DFT results

clean (0001) surface of ruthenium in comparison with amorphous HfO₂ bearing 6.7 OH per square nanometer, initial uptake of tetrakis(dimethylamido)hafnium after the inhibitor chlorotrimethylsilane (100 Pa; a full layer wherever it stays), precursor pressure of 10 Pa; transition-state theory on optB88-vdW//r2SCAN+rVV10 (no better than guessing on published processes) (remark: r2SCAN+rVV10 missed its lab check on sticking probabilities; first steps on ideal surfaces, not a film's selectivity; one patch of a glass that a learned potential made; the limits are for a further step that takes 1 s or no time; this approach missed its lab check on selectivity; uptake on HfO2 is rough; uptake on Ru(0001) may be too high); lower limit of the common logarithm of the Ru(0001)-to-HfO₂ uptake-rate ratio at 150 °C: 2.0; lower limit of the common logarithm of the Ru(0001)-to-HfO₂ uptake-rate ratio at 250 °C: 3.8; maximum log10 ratio of uptake rates, Ru(0001) over HfO₂, at 150 °C (upper bound): 14.3; maximum log10 ratio of uptake rates, Ru(0001) over HfO₂, at 250 °C (upper bound): 13.4